{"compound": "Ga4As2O11", "space_group": "P21/c", "method": "DFT (r2SCAN)", "ΔHf [eV atom⁻¹]": -1.66}
{"compound": "LuRuSi₃", "space_group": "I4mm", "method": "DFT (r2SCAN)", "magnetic moment per atom [μ_B/atom]": 0.00}
{"compound": "Sc₄ZrAu₅", "space_group": "C2/m", "system": "(112̄) surface", "method": "DFT (r2SCAN)", "specific surface energy [J m-2]": 1.26}
{"compound": "FeCoNi₄", "space_group": "C2/m", "method": "DFT (r2SCAN)", "maximum local magnetic moment [Bohr magnetons]": 3.06, "magnetisation μ0M [T]": 1.34, "unsigned degree of spin polarisation at EF [%]": 56, "E(lowest non-FM order) − E(FM) [meV per magnetic atom]": 76}
{"compound": "Mo₂O₅F₂", "space_group": "Fmm2", "method": "DFT (r2SCAN)", "K0 [GPa]": 39}
{"compound": "ZnSc₈Hf₆N₁₅", "space_group": "C2/m", "method": "DFT (r2SCAN)", "ΔHf [eV atom⁻¹]": -2.00}
{"compound": "Sc₃AsSeS", "space_group": "P3m1", "method": "r2SCAN+rVV10", "modulus of rigidity [GPa]": 58, "elastic modulus [GPa]": 144}
{"compound": "CsZr₂Ti₃NbO₁₃", "space_group": "P1̄", "method": "r2SCANh", "optical dielectric constant": 3.32, "wavenumber of the lowest optical phonon at the Γ point [cm^-1]": 20, "highest zone-centre vibrational frequency including the LO shift [cm^-1]": 980}